Crystal & Space group & Method & Calculated minimum direct gap minus fundamental gap with the LAK functional [eV] \\
\hline
Cu20Fe2O13 & C2 & LAK & 0.00 \\